Simulation summary

rev-vdW-DF2 gives the surface reaction W(CH3)6* + O* ⟶ W(CH2)(CH3)5* + OH* on the W(110) slab (remark: this method puts whole depositions too far uphill) a reaction energy for separately adsorbed reactants and products of -1.94 eV.
r2SCAN gives an O atom (bonded to 4 Zn; 3.39 Å from the defect) at an O vacancy with one H 4.0 Å away (charge -1; as H on metal; the missing O was bonded to 1 Ga and 2 Zn; the metals nearest to the vacant site are Zn at 1.4 Å, Zn at 1.7 Å, Ga at 2.1 Å, Ga at 3.1 Å and Zn at 3.2 Å) in amorphous gallium zinc oxide with an atomic Ga:Zn ratio of 1:2 (remark: not checked against measurements; a learned potential made the glass; metals trap two of the electrons, and in HSE06 such forms are almost never as stable as charge +1; without the cell's charged background, about 0.2 eV higher per unit of positive charge; with the core hole its sign may differ) an initial-state chemical shift of the O 1s binding energy from its mean in the defect-free film of -0.19 eV and an initial-state oxygen 1s core-electron binding energy minus that of the same atom without the defect of 0.24 eV.
LAK with a full core hole on r2SCAN geometries gives an O atom (of a hydroxyl; neighbours Ga at 2.00 Å (which has 6 O), In at 2.14 Å (6 O); H at 0.979 Å; 0.98 Å from the defect) at interstitial H (charge +1; as a hydroxyl; nearest metals Ga at 2.5 Å, In at 2.5 Å, Ga at 2.7 Å, In at 2.7 Å and Ga at 3.0 Å) in amorphous In-Ga oxide (In:Ga = 3:1) (remark: such values missed their lab check; a learned potential made the glass; includes a lasting rearrangement of the glass) an O K-edge absorption onset shift relative to the same atom without the defect of 1.81 eV and an O K-edge XAS centroid shift vs. the same atom in the defect-free structure of 0.67 eV.
r2SCAN+rVV10 predicts that one Ne atom in amorphous Al3O3N (at one cell's lowest site, centred 2.2 Å from the nearest atom of the undisturbed glass, closest contact Ne to O 2.36 Å, at rest) (remark: a learned potential made the glass) has a Bader topological charge of Ne of -0.06 e, a largest atomic displacement u_max (glass atoms only) of 0.22 Å and a glass strain energy of 0.14 eV.
PBEsol predicts that the band of the antisymmetric Si-H stretch of SiH2 bonded to two Ge (one mode per cell) at the reacting site before the step SiH2* → SiH* + H* (bridging neighbouring atoms of two dimers in one row (Ge and Ge)) on otherwise clean Si(001)-2×1 (2.4 nm² cell) has a harmonic frequency of 2112 1/cm.
r2SCAN on r2SCAN+rVV10 geometries predicts that a Si atom (in SiH3; bonded to 3 H, and to 2 Ti of the surface) of the adsorbed product of the step SiH4 → SiH3* + H* on bare TiN (100) substrate (at a coverage of 0.86/nm²) (remark: the program warned about the relaxation's electronic state; the product may have lower forms) has a Q_Bader of Si (ground state) of 1.50 e, a net Bader charge of the core-ionized silicon atom, core-hole charge included of 0.92 e and an increase in the adsorbate's Bader electron population with the core hole (an overestimate of the charge transfer) of 0.61.
ωB97X-D3(BJ) predicts that the gas-phase reaction SiClI2CH3 + HI → SiClI3 + CH4 has a distance between the newly bonded Si and I atoms in the first product of 2.40 Å, a Mayer bond order of the new Si-I bond in the first product of 1.23, a charge on Si in the first product from Hirshfeld population analysis of 0.20 e, a length of the newly formed H–C bond in the second product of 1.10 Å and a Mayer's bond order for the new hydrogen-carbon bond in the second-listed product of 1.00.
binary-encounter-Bethe (BEB) theory on G0W0 levels//ωB97X-D3(BJ) gives gaseous SnCl4(thf) (name: tetrachloro(tetrahydrofuran)tin) (remark: this method missed its lab check) a peak total electron-impact ionisation cross-section of 29.2 Å².
r2SCAN predicts that a Ga atom (bonded to 4 O; 3.94 Å from the defect) at an O vacancy holding one H (charge -1; as H on metal; the missing O was bonded to 2 In and 2 Zn; nearest metals In at 2.0 Å, Zn at 2.0 Å, In at 2.1 Å, Zn at 2.3 Å and Ga at 3.4 Å) in amorphous In-Ga-Zn oxide (In:Ga:Zn = 2:1:2) (remark: such values missed their lab check; a learned potential made the glass; it may ionize in a larger cell; metals trap two of the electrons, and in HSE06 such forms are almost never as stable as charge +1) has a ⁷¹Ga QCC (C_Q) of 13.1 MHz and an electric field gradient asymmetry parameter of 0.81.
transition-state theory on PBEsol predicts that a single Co adatom at a close-packed step on the Rh(100) surface (remark: the same calculation in r2SCAN+rVV10 missed its lab check on barriers; the prefactor is assumed, and may be tenfold off) has a per-path rate constant for interlayer exchange down the step at 25 °C of 5.2e-05 s⁻¹, a per-path rate constant for interlayer exchange down the step at 100 °C of 0.13 s⁻¹, a per-path rate constant for interlayer exchange down the step at 250 °C of 900 s⁻¹ and a per-path rate constant for interlayer exchange down the step at 400 °C of 120000 s⁻¹.
LDA gives anion-substituted WZ Zn0.67Mg0.33O ([Se] = 4.17% of anions) (σ = 0, Zn32Mg16O46Se2 SQS (one configuration), lowest path found for P reversal of 48 f.u., no constraint on the path) (remark: not checked against measurements) a ferroelectric switching barrier of 56.5 meV per formula unit.
LDA gives two α-In2Se3-type In2S3 layers, the upper one fourfold side down and the lower one fourfold side up, sliding from AcBbA BcCaB to AcBbA CaAbC stacking (with +2% biaxial strain applied, stacking notation starts at the bottom, capitals mark anions) (remark: not checked against measurements; a layer's own planes slip at some shifts, so it may keep its form only by symmetry; a change to the β form may be easier than sliding) a sliding energy barrier of 25.14 meV per unit cell and an interlayer sliding barrier per unit area of 1.907 meV/Å².
r2SCAN on r2SCAN+rVV10 geometries predicts that a W atom (in F5W; bonded to 5 F, and to Si of the surface) of the adsorbed product of the step Si-H* + WF6 → Si-WF5* + HF on (100)-oriented Si0.5Ge0.5 in the 2×1 dimer reconstruction with one chemisorbed H at every dimer atom (at a coverage of 0.82/nm²) (remark: one random arrangement of the alloy; the product may have lower forms) has a Q_Bader of W (ground state) of 2.65 e.
detailed balance with unit sticking on RPBE//rev-vdW-DF2 predicts that AlCp adsorbed on Al/Cu-terminated θ-CuAl2(101) (remark: the same calculation in rev-vdW-DF2 missed its lab check on binding energies) has a log10 k_des(200 °C) in s⁻¹ of 4.7, a log10 k_des(300 °C) in s⁻¹ of 6.6 and a log10 k_des(400 °C) in s⁻¹ of 7.9.
PBEsol gives a single cobalt adatom on Ta(110) whose surface layer is a quarter Zr (remark: not checked against measurements; functionals disagree on its spin; the added element's arrangement is assumed) a lowest-barrier direction's hop activation energy of 1.086 eV.
HSE06 gives a pair made of an interstitial H atom and Ta at the Hf position in monoclinic HfO2 in P21/c (charge -1, spin 1/2, about C1 symmetry, nucleus: Ta with 1 H at 1.79 Å and 7 O at 2.07 to 2.31 Å, part of the defect and with the most spin) (remark: transition-metal guests' couplings missed their lab check; much of the isotropic part may be the PAW potential's error; the PAW potential made test molecules' isotropic parts too large; the orbital term is left out, and may be large; the isotropic part lacks core polarization; in a test radical the isotropic part was over 25% off the all-electron value) a ¹⁸¹Ta hyperfine matrix eigenvalue with the smallest absolute value of -420 MHz, a principal ¹⁸¹Ta HFCC (second largest in magnitude) of -478 MHz and a principal ¹⁸¹Ta hyperfine coupling constant (largest in magnitude) of -659 MHz.